scalar-relativistic r2SCAN predicts that the isolated neutral Rb–W diatomic system (lowest state found, positive when the dipole vector (− to +) points toward W) has a net electric dipole at a pair distance of 0.35 Å of -2.25 D, a net electric dipole at a pair distance of 0.4 Å of -0.51 D, a net electric dipole at a pair distance of 0.45 Å of 1.17 D, a net electric dipole at a pair distance of 0.5 Å of -2.48 D, a net electric dipole at a pair distance of 0.6 Å of -2.68 D and a net electric dipole at a pair distance of 0.7 Å of -2.22 D.

HSE06 + transition-state theory with r2SCAN prefactors predicts that hydrogen interstitial (H_i) in a-In-Ga-Zn-O with In:Ga:Zn = 2:1:3 (162-atom cell, configuration 7) (remark: a learned potential made the glass; the activation energy is too high, to judge by measurements) has a log D (base 10, D in cm²/s) at 100 °C with E$_{F}$ pinned at the CBM and trapping in the -1 charge state of -18.1, a log D (base 10, D in cm²/s) at 200 °C with E$_{F}$ pinned at the CBM and trapping in the -1 charge state of -14.6, a log D (base 10, D in cm²/s) at 300 °C with E$_{F}$ pinned at the CBM and trapping in the -1 charge state of -12.3 and a log D (base 10, D in cm²/s) at 400 °C with E$_{F}$ pinned at the CBM and trapping in the -1 charge state of -10.7.

r2SCAN + Boltzmann transport with a constant relaxation time gives LuAu3 (Pmmn) (r2SCAN structure, axes a < c < b) (remark: this method missed its lab check on Hall coefficients for a constant mean free path; the mean Hall coefficient's sign depends on the scattering that is assumed) an ordinary R$_{H}$ at 295 K (H ∥ a, low-field limit, negative if electron-like) of -2.72 ×10⁻¹⁰ m³/C, an ordinary R$_{H}$ (B ∥ b, B → 0, 295 K) of -2.78 ×10⁻¹⁰ m³/C, an initial slope dρ_H/dB of the ordinary Hall resistivity at 295 K for B ∥ c (negative if electron-like) of 0.291 ×10⁻¹⁰ m³/C and a directionally averaged low-field Hall coefficient R$_{0}$ at T = 295 K of -1.74 ×10⁻¹⁰ m³/C.

B2GP-PLYP-D3(BJ)//ωB97X-D3(BJ) predicts that electron-impact polar dissociation of W(N$_{2}$) gas to W⁻ + N$_{2}$⁺ (remark: not checked against measurements; includes a large, rough spin-orbit shift; a ground state's spin is unsure) has a thermochemical threshold at 0 K of 15.29 eV.